* BeAs2 [C2/c], under an applied pressure of 12 GPa: TM directionally averaged hole effective mass (harmonic mean) 0.177 m0
* W2MoSe2Te4 [P3m1]: PBEsol+DMFT maximum long-time d-shell magnetic moment in the paramagnetic phase 0.058 μB, max. instantaneous d moment 1.793 μB